DFT results

crystal, symmetry, case, method, remark, net magnetic moment μ [μ_B/atom]
C₅H₁₃Cl₃N₂Mn, P2₁, -, r2SCAN+D3(BJ), -, 0.21
CoPtCu5, R3m, -, PBEsol, -, 0.22
CrSbO₄, Cmmm, -, HSE12s, -, 0.50
CrMn₂Se₆, C2/m, -, LDA, -, 0.90
CoZnMg₂F₈, P1̄, -, r2SCAN, -, 0.25
Au₆MnHf, C2/m, +1.2% uniaxial strain parallel to [010], HSE06, -, 0.58
H₄NiO₂Br₂, C2/m, -, HSE06, -, 0.22
Pt₃Rh₃IrFe₂, Cm, "(010) biaxial strain, ε = +0.5%", HSE06, not the ground state, 1.13